tetragonal YRuSi (P4/nmm), (1 0 0) slab, 6.2 Å film
functional: hybrid DFT (HSE06)
E_vac − EF: 3.78 eV

trigonal YSc2S3 (P-3m1), (11-20) slab, 5.6 Å film
functional: hybrid DFT (HSE06)
E_vac − EF: 2.54 eV